Computed values

PBEsol gives a 2D form of SnGeBi4Te8 (uniaxially strained in-plane by -1%, normal to a shortest lattice vector) (remark: doubtful: the k-points may have missed a band edge, or a crossing of bands) a VBM depth below vacuum of 5.06 eV.
LAK gives a 2D form of WMoS4 (+1% uniaxial strain along the shortest lattice vector) a VBM depth below vacuum of 6.06 eV.
PBE predicts that a 2D form of SnScSbTe4 (remark: doubtful) has a VBM depth below vacuum of 4.48 eV.
PBE predicts that a 2D form of ScGe2SbSe5 (remark: doubtful) has a VBM depth below vacuum of 4.94 eV.
r2SCAN gives a 2D form of SnGeF8 a VBM depth below vacuum of 11.23 eV.
HSE06 gives a sheet of BiInSe3 (+1.5% biaxial strain in its plane) (remark: doubtful) a VBM depth below vacuum of 6.30 eV.
PBE gives a sheet of HfZrSeS3O2 (-1% biaxial strain in its plane) (remark: doubtful) a VBM depth below vacuum of 5.14 eV.
HSE06@PBE gives a sheet of HfS2 a VBM depth below vacuum of 6.97 eV.
PBEsol predicts that a 2D form of In5GaS6 (cell parameters taken from In5GaSe6) (remark: doubtful) has a VBM depth below vacuum of 6.17 eV.
HSE06@PBE predicts that a sheet of SnSSe (remark: doubtful) has a VBM depth below vacuum of 6.88 eV.
PBEsol gives a sheet of Sb2Ge3O9 a VBM depth below vacuum of 6.43 eV.
PBEsol predicts that a 2D form of ZnGeCl6 (cell parameters taken from ZnGeBr6) has a VBM depth below vacuum of 7.84 eV.